DFT-PBEsol predicts that HgMg2SeTe2 in #119 has a density of 5.179 g/cm³, a mean distance to the nearest neighbour of 2.697 Å, a lattice constant a of 4.500 Å, a lattice constant c of 18.47 Å and a mean distance from the Mg site to its 4 nearest neighbours of 2.691 Å.
DFT-PBEsol predicts that wurtzite AlP in #186 has a density of 2.343 g/cm³, a mean distance to the nearest neighbour of 2.369 Å, a lattice constant a of 3.866 Å, a lattice constant c of 6.346 Å and a mean distance from the P site to its 4 nearest neighbours of 2.372 Å. Experiment gives AlP (cubic, F-43m) a density of 2.4 g/cm³ (300 K).
DFT-PBEsol predicts that TiLu2MgO6 in #123 has a density of 7.831 g/cm³, a mean distance to the nearest neighbour of 2.014 Å, a lattice constant a of 3.775 Å, a lattice constant c of 7.710 Å and a mean distance from the Lu site to its 12 nearest neighbours of 2.699 Å.
DFT-PBE predicts that Sb2SiO5 in #36 has a density of 5.218 g/cm³, a mean distance to the nearest neighbour of 1.838 Å, a lattice constant a of 15.50 Å, a lattice constant b of 5.356 Å, a lattice constant c of 5.391 Å and a mean distance from the Sb site to its 6 nearest neighbours of 2.353 Å.
DFT-PBE predicts that TlO4Cl in #216 (+0.75% biaxial strain in the (110) plane) has a density of 4.245 g/cm³, a mean distance to the nearest neighbour of 1.766 Å, a shortest distance from O to its first shell of neighbours of 1.467 Å, a longest distance from O to its first shell of neighbours of 1.468 Å and a strain normal to the (110) plane of -0.699 %. When unstrained TlO4Cl (orthorhombic, Pnma) is measured, the density is 4.8 g/cm³.
DFT-PBE gives TaLuO4 in #115 a density of 10.39 g/cm³, a lattice constant a of 3.550 Å and a lattice constant c of 5.324 Å. In experiments on TaLuO4 (phase not stated), the density is 9.75 g/cm³.
DFT-PBEsol predicts that ZrCoLa2O6 in #123 has a density of 6.937 g/cm³, a mean distance to the nearest neighbour of 2.083 Å, a lattice constant a of 3.997 Å, a lattice constant c of 7.853 Å and a mean distance from the Zr site to its 6 nearest neighbours of 2.017 Å.
DFT-PBEsol predicts that CoPt2Fe6Mn in #99 has a density of 11.76 g/cm³, a mean distance to the nearest neighbour of 2.477 Å, a lattice constant a of 2.727 Å, a lattice constant c of 15.94 Å and a mean distance from the Co site to its 12 nearest neighbours of 2.522 Å.